First-principles data

## Mn2OsSi [F-43m]
PBEsol results
elastic constant C11: 407.4 GPa
elastic constant C12: 204.4 GPa
elastic constant C44: 164.5 GPa
Poisson's ratio (Hill average): 0.286
longitudinal speed of sound in a polycrystal: 6.266 km/s
transverse speed of sound in a polycrystal: 3.428 km/s

## Al2As2InN [P3m1]
PET-OMat-S (machine-learned potential) results
elastic constant C11: 64.18 GPa
elastic constant C12: 78.12 GPa
elastic constant C13: 48.91 GPa
elastic constant C33: 168.0 GPa
elastic constant C44: 25.81 GPa

## Al4CuPt5 [P4/mmm], in the unit cell of Ni5CuAl4
PET-OMat-S (machine-learned potential) results
elastic constant C11: 413.4 GPa
elastic constant C12: 459.6 GPa
elastic constant C13: 471.4 GPa
elastic constant C33: 409.9 GPa
elastic constant C44: 184.3 GPa

## MgSn3C4N8 [R-3m], on the lattice of MgZn3C4N8
PET-MAD-S 1.6 (machine-learned potential) results
elastic constant C11: 33.12 GPa
elastic constant C12: 176.6 GPa
elastic constant C13: 189.8 GPa
elastic constant C33: 455.4 GPa
elastic constant C44: -3.33 GPa

## Ag2CsP [I4_1/amd]
MACE-MPA-0 (machine-learned potential) results
remark: doubtful: it relaxed to a cell whose proportions differ from the given one's by over 8%
elastic constant C11: 33.99 GPa
elastic constant C12: 37.25 GPa
elastic constant C13: 21.13 GPa
elastic constant C33: 33.92 GPa
elastic constant C44: -3.90 GPa

## CsZn4Bi2As [P4/mmm]
PBEsol results
remark: doubtful: the cell is unstable against strain in DFT
elastic constant C11: 19.30 GPa
elastic constant C12: 45.72 GPa
elastic constant C13: 23.82 GPa
elastic constant C33: 26.11 GPa
elastic constant C44: 15.45 GPa

## BaCdPCl [R3m]
PET-MAD-S 1.6 (machine-learned potential) results
elastic constant C11: 69.06 GPa
elastic constant C12: 19.07 GPa
elastic constant C13: 10.79 GPa
elastic constant C33: 24.76 GPa
elastic constant C44: 1.38 GPa

## BrN3O3Os [P6_3mc]
PET-MAD-S 1.6+D3(BJ) (machine-learned potential) results
elastic constant C11: 22.54 GPa
elastic constant C12: 6.26 GPa
elastic constant C13: 2.58 GPa
elastic constant C33: 28.82 GPa
elastic constant C44: -13.22 GPa

## Lu4ScTl5 [P4/mmm]
PET-OMat-S (machine-learned potential) results
remark: doubtful: it relaxed to a cell whose proportions differ from the given one's by over 8%
elastic constant C11: 60.07 GPa
elastic constant C12: 51.26 GPa
elastic constant C13: 57.38 GPa
elastic constant C33: 59.38 GPa
elastic constant C44: 28.34 GPa

## Lu2O5Pb2 [P4/mmm]
r2SCAN results
remark: doubtful: the cell is unstable against strain in DFT
elastic constant C11: 108.4 GPa
elastic constant C12: 206.3 GPa
elastic constant C13: 74.12 GPa
elastic constant C33: 133.9 GPa
elastic constant C44: 24.27 GPa

## PtCu3Al4 [Im-3m]
MACE-MPA-0 (machine-learned potential) results
elastic constant C11: 127.1 GPa
elastic constant C12: 142.7 GPa
elastic constant C44: 67.90 GPa

## Ni3CuInBi [P-6m2]
PBEsol results
remark: doubtful: the cell is unstable against strain in DFT
elastic constant C11: 143.4 GPa
elastic constant C12: 201.8 GPa
elastic constant C13: 66.93 GPa
elastic constant C33: 252.1 GPa
elastic constant C44: 7.68 GPa

## Rb3Te4V [I-43m]
PET-OMAD-S (machine-learned potential) results
elastic constant C11: 25.49 GPa
elastic constant C12: 4.08 GPa
elastic constant C44: -1.33 GPa

## Cu4PdPtZn6 [I4/mmm]
PET-OMat-S (machine-learned potential) results
elastic constant C11: 198.8 GPa
elastic constant C12: 49.50 GPa
elastic constant C13: 120.5 GPa
elastic constant C33: 130.9 GPa
elastic constant C44: 76.48 GPa

## ClH3Pb2 [P-3m1]
PBEsol results
remark: doubtful: the cell is unstable against strain in DFT
elastic constant C11: 52.89 GPa
elastic constant C12: 54.84 GPa
elastic constant C13: 23.20 GPa
elastic constant C33: 74.66 GPa
elastic constant C44: 20.89 GPa

## As2Cu2Th [P-3m1], in the unit cell of ThCu2P2
MACE-MPA-0 (machine-learned potential) results
elastic constant C11: 199.2 GPa
elastic constant C12: 105.0 GPa
elastic constant C13: 112.5 GPa
elastic constant C33: 232.3 GPa
elastic constant C44: -21.62 GPa

## NbAlN [P4/nmm]
PBEsol results
remark: doubtful: the cell is unstable against strain in DFT
elastic constant C11: 364.0 GPa
elastic constant C12: 163.1 GPa
elastic constant C13: 159.6 GPa
elastic constant C33: 18.90 GPa
elastic constant C44: 99.75 GPa

## O6SnSrTi2 [R3], in the unit cell of SrSnHf2O6
MACE-MPA-0 (machine-learned potential) results
elastic constant C11: 90.50 GPa
elastic constant C12: 56.12 GPa
elastic constant C13: 2.44 GPa
elastic constant C33: -28.55 GPa
elastic constant C44: 9.54 GPa

## cupric oxide [P3_221]
rev-vdW-DF2 results
remark: doubtful: the cell is unstable against strain in DFT
elastic constant C11: 20.13 GPa
elastic constant C12: 275.5 GPa
elastic constant C13: 101.2 GPa
elastic constant C33: 205.2 GPa
elastic constant C44: -52.11 GPa

## GeMn3 [Pm-3m]
LDA results
elastic constant C11: 271.6 GPa
elastic constant C12: 213.6 GPa
elastic constant C44: 144.7 GPa
Poisson's ratio (Hill average): 0.351

## AlAs2N2Sb3 [P3m1]
HSE06 results
remark: doubtful: the cell is unstable against strain in DFT
elastic constant C11: 99.22 GPa
elastic constant C12: 31.81 GPa
elastic constant C13: 3.98 GPa
elastic constant C33: 10.03 GPa
elastic constant C44: -2.71 GPa

## Pd6S [R-3m]
PET-OMat-S (machine-learned potential) results
elastic constant C11: 148.6 GPa
elastic constant C12: 183.1 GPa
elastic constant C13: 111.5 GPa
elastic constant C33: 250.5 GPa
elastic constant C44: 6.13 GPa

## Co3Fe2PtRe4 [P4mm]
PET-OMat-S (machine-learned potential) results
elastic constant C11: 193.3 GPa
elastic constant C12: 331.7 GPa
elastic constant C13: 190.3 GPa
elastic constant C33: 237.7 GPa
elastic constant C44: 132.5 GPa

## potassium tellurate [I4/mmm], in the unit cell of Rb2TeO4
SevenNet-0 (machine-learned potential) results
elastic constant C11: 124.0 GPa
elastic constant C12: 3.02 GPa
elastic constant C13: -2.16 GPa
elastic constant C33: -2.55 GPa
elastic constant C44: 19.98 GPa

## Al4AsN2Sb [P3m1]
MACE-MPA-0 (machine-learned potential) results
elastic constant C11: 68.27 GPa
elastic constant C12: 9.04 GPa
elastic constant C13: 0.93 GPa
elastic constant C33: 41.28 GPa
elastic constant C44: -35.35 GPa

## CoPt6Ni [P4/mmm]
PBEsol results
elastic constant C11: 379.7 GPa
elastic constant C12: 216.4 GPa
elastic constant C13: 215.9 GPa
elastic constant C33: 378.9 GPa
elastic constant C44: 133.8 GPa
Poisson's ratio (Hill average): 0.321

## BaNa4Y4 [I4/mmm]
SevenNet-0 (machine-learned potential) results
elastic constant C11: 29.80 GPa
elastic constant C12: 7.82 GPa
elastic constant C13: 14.86 GPa
elastic constant C33: 25.61 GPa
elastic constant C44: 4.49 GPa

## Rb4NaInLi2Te4 [I-42m]
PET-OMat-S (machine-learned potential) results
elastic constant C11: 27.40 GPa
elastic constant C12: 8.20 GPa
elastic constant C13: 12.15 GPa
elastic constant C33: 22.81 GPa
elastic constant C44: 4.55 GPa

## NaCl-type neptunium bismuthide
r2SCAN results
remark: doubtful: the cell is unstable against strain in DFT
elastic constant C11: 64.93 GPa
elastic constant C12: -5.17 GPa
elastic constant C44: -40.72 GPa

## CuNiPdPt [F-43m]
PET-OMat-S (machine-learned potential) results
remark: doubtful: the cell is unstable against strain in DFT
elastic constant C11: 170.9 GPa
elastic constant C12: 187.9 GPa
elastic constant C44: 108.7 GPa

## Ge2MgPdPt [I-4m2]
MACE-MPA-0 (machine-learned potential) results
remark: doubtful: the cell is unstable against strain in DFT
elastic constant C11: 88.01 GPa
elastic constant C12: 108.9 GPa
elastic constant C13: 100.8 GPa
elastic constant C33: 136.6 GPa
elastic constant C44: -5.52 GPa

## As2BaCaHg2 [P-3m1]
PET-OMAD-S (machine-learned potential) results
elastic constant C11: 57.02 GPa
elastic constant C12: 67.15 GPa
elastic constant C13: 26.40 GPa
elastic constant C33: 45.82 GPa
elastic constant C44: 19.35 GPa